DFT results

We ran PET-OMat-S (machine-learned potential) on Ti2Cu3Ga (R-3m) and found that its bulk modulus K is 119 GPa. When La2ZnPtO6 (R-3) is calculated with PET-OMat-S (machine-learned potential), the VRH shear modulus G is 46.60 GPa, the Hill-averaged Young's modulus is 126.6 GPa, the stiffness matrix element C11 is 225.2 GPa, the stiffness matrix element C12 is 146.4 GPa, the stiffness matrix element C13 is 103.0 GPa and the stiffness matrix element C33 is 196.5 GPa. When ordered Sb2S0.5Se2.5 (C2/m) is calculated with PET-MAD-S 1.6 (machine-learned potential), the volume is 28.8 Å³/atom. When CaF2 (P42/mnm) is calculated with AFQMC, the cohesion energy is 5.331 eV atom⁻¹. When CaF2 (Fm-3m) is measured, the cohesive energy is 5.35 eV per atom. We ran HSE06 on Na3TaSe4 (I-42m) and found that its calculated Eg is 3.12 eV. We ran LDA on wurtzite ZnO (P63mc) (-3% (10-10) biaxial strain, out-of-plane dimension fixed) and found that its minimum optical phonon frequency ω_min at the Γ point (imaginary modes negative) is 70.44 cm⁻¹. We ran SevenNet-0 (machine-learned potential) on Fe7Co (Im-3m) and found that its minimum optical phonon frequency ω_min at the Γ point (imaginary modes negative) is 44.81 cm⁻¹. We ran PBEsol on stannite Cu2HgSnSe4 (remark: without LO-TO splitting) and found that its highest phonon wavenumber at q = 0 (without LO–TO splitting) is 224 cm⁻¹. We ran PBEsol on MnRh2Ga (Fm-3m) (-0.75% uniaxial strain along [001]) and found that its average DOS within approximately ±0.2 eV of the Fermi level is 0.619 states/eV per atom, its mean magnitude of the group velocity on the Fermi surface is 2.179 10⁵ m/s, its spin polarisation in the vicinity of the Fermi level is 86.94 %, its largest single-site spin moment (m_max) is 3.403 Bohr magnetons, its energy relative to the unstrained structure is 0.448 meV atom⁻¹ and its axial stress under uniaxial loading (tensile positive) is -1.440 GPa. We ran r2SCAN on Co4Ni2Pt3 (C2/m) and found that its E_form is -0.03 eV atom⁻¹. When CdHg4S3Te2 (Cm) is calculated with optB88-vdW, the volume is 30.3 Å³/atom. When BaCaSnBi (Pmmm) is calculated with rev-vdW-DF2, the average DOS within approximately ±0.2 eV of the Fermi level is 0.538 states/eV per atom and the mean magnitude of the group velocity on the Fermi surface is 7.424 10⁵ m/s. We ran HISS on MgCoGa (I4mm) (remark: doubtful; without LO-TO splitting) and found that its highest phonon wavenumber at q = 0 (without LO–TO splitting) is 272 cm⁻¹. We ran r2SCAN+rVV10 on Cu2AlSi2 (P-3m1) and found that its E_form is 0.14 eV atom⁻¹. We ran r2SCAN+rVV10 on NiCu3Al4 (P4/mmm) and found that its volume is 12.5 Å³/atom. When MgMnSn (P4/nmm) is calculated with PBEsol, the E_form is -0.02 eV atom⁻¹.